| Crystal | Space group | Case | Theory | Remark | Result |
|---|---|---|---|---|---|
| Ca2MgO3 | P-3m1 | N on O's site, site 2d at 1/3 2/3 0.85 | r2SCAN with HSE06 band edges | - | (-/0) thermodynamic transition level above the valence band edge 2.49 eV; (-/0) thermodynamic transition level below the conduction band edge 3.24 eV |
| Mg2Si2As3P | C2, No. 5 | V_{Si} center | HSE | further charges may be stable | (+/2+) thermodynamic transition level above the valence band edge 0.59 eV; (+/2+) thermodynamic transition level below the conduction band edge 1.25 eV; (0/+) thermodynamic transition level above the valence band edge 0.60 eV; (0/+) thermodynamic transition level below the conduction band edge 1.24 eV; (2-/0) thermodynamic transition level above the valence band edge 1.67 eV; (2-/0) thermodynamic transition level below the conduction band edge 0.16 eV |
| RbLiHfS3 | Cmcm | Li on Hf's site | HSE | further charges may be stable | (3-/-) thermodynamic transition level above the valence band edge 1.21 eV; (3-/-) thermodynamic transition level below the conduction band edge 1.31 eV |
| SrLaMgTaO6 | Pc, No. 7 | Co_{Mg} center | r2SCAN with HSE06 band edges | further charges may be stable | (-/0) thermodynamic transition level above the valence band edge 4.41 eV; (-/0) thermodynamic transition level below the conduction band edge 1.39 eV |
| cubic ZnIn2S4 | - | Li_{Zn} center | DD-RSH-CAM | - | (-/3+) thermodynamic transition level above the valence band edge 0.85 eV; (-/3+) thermodynamic transition level below the conduction band edge 1.92 eV |
| BiTa7O19 | P-6c2 | interstitial H | DD-RSH-CAM | - | (-/+) thermodynamic transition level above the valence band edge 4.32 eV; (-/+) thermodynamic transition level below the conduction band edge 0.92 eV |
| YCuW2O8 | P-1, No. 2 | Co_{Cu} center | r2SCAN with HSE06 band edges | further charges may be stable | (0/+) thermodynamic transition level above the valence band edge 1.46 eV; (0/+) thermodynamic transition level below the conduction band edge 0.91 eV |
| AgGaSiSe4 | I-4, No. 82 | P_{Si} center | HSE | - | (0/+) thermodynamic transition level above the valence band edge 1.74 eV; (0/+) thermodynamic transition level below the conduction band edge 0.90 eV; (-/0) thermodynamic transition level above the valence band edge 1.86 eV; (-/0) thermodynamic transition level below the conduction band edge 0.78 eV |
| 4H-SiC | P6_3mc, No. 186 | B_{Si}-Mg_{Si} pair | HSE | B_Si–Mg_Si can rearrange into a lower defect | (3-/2-) thermodynamic transition level above the valence band edge 2.09 eV; (3-/2-) thermodynamic transition level below the conduction band edge 1.05 eV |
| Ca3Si8P14 | P2_1/c, No. 14 | Se_{P} center, site 4e at 0.41 0.1 0.29 | DD-RSH-CAM | further charges may be stable | (-/+) thermodynamic transition level above the valence band edge 1.17 eV; (-/+) thermodynamic transition level below the conduction band edge 0.38 eV |
| monoclinic HfO2 | P21/c | La on Hf's site next to Sn on Hf's site | HSE | the host may rearrange around La_Hf–Sn_Hf(+1) | (+/2+) thermodynamic transition level above the valence band edge 0.22 eV; (+/2+) thermodynamic transition level below the conduction band edge 5.47 eV; (0/+) thermodynamic transition level above the valence band edge 0.31 eV; (0/+) thermodynamic transition level below the conduction band edge 5.37 eV |
| MgSi2B12 | Pnma | N on Si's site, site 4c at 0.08 0.25 0.87 | HSE | - | (0/+) thermodynamic transition level above the valence band edge 1.34 eV; (0/+) thermodynamic transition level below the conduction band edge 1.30 eV; (-/0) thermodynamic transition level above the valence band edge 1.74 eV; (-/0) thermodynamic transition level below the conduction band edge 0.90 eV |
| ilmenite-type LiNbO3 | - | C_{O} center | r2SCAN with HSE06 band edges | - | (3+/4+) thermodynamic transition level above the valence band edge 3.43 eV; (3+/4+) thermodynamic transition level below the conduction band edge 2.07 eV |
| LaZnPO | P4/nmm | O vacancy | r2SCAN with HSE06 band edges | further charges may be stable | (+/2+) thermodynamic transition level above the valence band edge 0.90 eV; (+/2+) thermodynamic transition level below the conduction band edge 0.53 eV |
| La4Al2O9 | P2_1/c, No. 14 | Zr_{La} center, site 4e at 0.47 0.58 0.19 | HSE | - | (0/+) thermodynamic transition level above the valence band edge 5.12 eV; (0/+) thermodynamic transition level below the conduction band edge 0.59 eV; (-/0) thermodynamic transition level above the valence band edge 5.44 eV; (-/0) thermodynamic transition level below the conduction band edge 0.28 eV |
| In2Se3 | Cc, No. 9 | Zn_{In} center, site 4a at 0.03 0.26 0.5 | r2SCAN+rVV10 with HSE06 band edges | further charges may be stable | (-/0) thermodynamic transition level above the valence band edge 0.23 eV; (-/0) thermodynamic transition level below the conduction band edge 1.26 eV |